Task: estimate the PBEsol result for CoAl$_{5}$ [P2/m, #10].
Answer: lowest optical phonon at the zone centre (negative if imaginary) 109.3 cm⁻¹

Q: What does PET-OMat-S (machine-learned potential) give for orthorhombic AgCuAs2S2 [Pmn21]?
A: The lowest optical phonon at the zone centre (negative if imaginary) is 20.24 cm⁻¹.

Task: estimate the PET-OMat-S (machine-learned potential) result for In$_{2}$Al$_{5}$ [C2/m, #12].
Answer: lowest optical phonon at the zone centre (negative if imaginary) 14.61 cm⁻¹

Task: estimate the PET-MAD-S 1.6+D3(BJ) (machine-learned potential) result for ordered MgSn$_{0.5}$Si$_{0.5}$N$_{2}$ [I$\bar{4}$, #82].
Answer: lowest optical phonon at the zone centre (negative if imaginary) 237.2 cm⁻¹

Task: estimate the PBE result for LaSbOSe$_{2}$ [P4/nmm, #129].
Answer: lowest optical phonon at the zone centre (negative if imaginary) -106.9 cm⁻¹

Q: What does PBEsol give for YPtZn [I4mm, #107]?
A: The lowest optical phonon at the zone centre (negative if imaginary) is 97.99 cm⁻¹.

Task: estimate the PET-OMAD-S+D3(BJ) (machine-learned potential) result for ordered Cd$_{0.75}$Hg$_{0.25}$S$_{0.5}$Se$_{0.5}$ [Cm, #8].
Answer: lowest optical phonon at the zone centre (negative if imaginary) 16.97 cm⁻¹

Task: estimate the MACE-MPA-0 (machine-learned potential) result for Y$_{2}$CSe [R$\bar{3}$m, #166].
Answer: lowest optical phonon at the zone centre (negative if imaginary) 130.5 cm⁻¹